First-principles data

Task: estimate the PBE+D3(BJ) result for InSbSeTe2 (R3m) (-1.5% uniaxial strain along [1-100]).
Answer: lattice parameter a 4.142 Å, unit-cell edge length c 28.81 Å, ρ 6.582 g/cc, mean nearest-neighbour (NN) spacing 2.883 Å, smallest first-neighbour distance of indium 2.735 Å and distance from indium to the furthest atom in its first coordination sphere 3.075 Å

Task: estimate the GGA-PBE result for cubic Lu-Au-Cd compound Lu6AuCd (Pm-3) (at 6 GPa).
Answer: electronic density of states near the Fermi level (within about 0.2 eV) 1.099 states/eV per atom